Task: estimate the DFT-HSE06 result for the Cl_O defect in amorphous InGaZnO$_{4}$ with a low mass density of 5.53 g cm⁻³ (Fermi level at the conduction-band minimum, relative to ½Cl$_{2}$ and ½O$_{2}$) (remark: a learned potential made the glass; not checked against measurements).
Answer: site-to-site variation (standard deviation) of ΔH$_{f}$ for the defect with charge +1 0.55 eV